Computed values

Task: estimate the r²SCAN+rVV10 result for triclinic C2H7O2N3 [P-1].
Answer: energy spacing of the two uppermost valence bands 0.18 eV

Q: What does r²SCAN+rVV10 give for K2AgYCl6 [P21/c]?
A: The energy spacing of the two uppermost valence bands is 0.00 eV.

Task: estimate the r2SCAN meta-GGA result for orthorhombic barium metatantalate (BaTa2O6) [Pmma].
Answer: energy spacing of the two uppermost valence bands 0.00 eV

Q: What does r²SCAN+rVV10 give for triclinic C4H8N4O2 [P-1]?
A: The energy spacing of the two uppermost valence bands is 0.02 eV.

Q: What does r²SCAN+rVV10 give for orthorhombic NiP2Rb2 [Cmcm]?
A: The energy spacing of the two uppermost valence bands is 0.58 eV.

Task: estimate the r²SCAN+rVV10 result for monoclinic BaCaCl6K2 [P2_1/c].
Answer: energy spacing of the two uppermost valence bands 0.00 eV

Q: What does r²SCAN+rVV10 give for monoclinic Br8K2Sn3 [C2/m]?
A: The energy spacing of the two uppermost valence bands is 0.05 eV.

Task: estimate the r²SCAN+rVV10 result for orthorhombic LaPSe [Pnma].
Answer: energy spacing of the two uppermost valence bands 0.00 eV

Task: estimate the r²SCAN+rVV10 result for monoclinic BrCl4LiSn2 [C2/m].
Answer: energy spacing of the two uppermost valence bands 0.66 eV

Task: estimate the r²SCAN+rVV10 result for rhombohedral Bi6Se10Sn [R-3m].
Answer: energy spacing of the two uppermost valence bands 0.07 eV

Q: What does r2SCAN meta-GGA give for Rb2LiBiF6 [Fm-3m]?
A: The energy spacing of the two uppermost valence bands is 1.80 eV.

Task: estimate the r2SCAN meta-GGA result for Li3TbDy2S6 [C2/m].
Answer: energy spacing of the two uppermost valence bands 0.07 eV

Task: estimate the r2SCAN meta-GGA result for CaZrO3 [Pnma].
Answer: energy spacing of the two uppermost valence bands 0.00 eV

Task: estimate the r²SCAN+rVV10 result for orthorhombic ordered TlI0.5Br1.5 [Ibam].
Answer: energy spacing of the two uppermost valence bands 0.11 eV

Task: estimate the r²SCAN+rVV10 result for monoclinic Sb2Se6SmTl3 [C2/m].
Answer: energy spacing of the two uppermost valence bands 0.32 eV

Task: estimate the r2SCAN meta-GGA result for RbAg(NO3)2 [P21/c].
Answer: energy spacing of the two uppermost valence bands 0.00 eV

Task: estimate the r²SCAN+rVV10 result for monoclinic BaGeS3 [P2_1/c].
Answer: energy spacing of the two uppermost valence bands 0.00 eV

Task: estimate the r²SCAN+rVV10 result for BaCaZnBi2 [Cmc21].
Answer: energy spacing of the two uppermost valence bands 0.00 eV

Task: estimate the r²SCAN+rVV10 result for orthorhombic P2Sr2Zn [Ibam].
Answer: energy spacing of the two uppermost valence bands 0.00 eV

Task: estimate the r2SCAN meta-GGA result for monoclinic Cu2KNa3P2 [Pm].
Answer: energy spacing of the two uppermost valence bands 0.03 eV

Task: estimate the r²SCAN+rVV10 result for tetragonal Ba2F2HgTe2 [P-4m2].
Answer: energy spacing of the two uppermost valence bands 0.00 eV

Q: What does r2SCAN meta-GGA give for tetragonal LiMg4O12V3 [I-42d]?
A: The energy spacing of the two uppermost valence bands is 0.00 eV.

Q: What does r²SCAN+rVV10 give for trigonal MgSnTe2 [P3m1]?
A: The energy spacing of the two uppermost valence bands is 1.08 eV.

Task: estimate the r2SCAN meta-GGA result for Li4RuH6 [R-3c].
Answer: energy spacing of the two uppermost valence bands 0.00 eV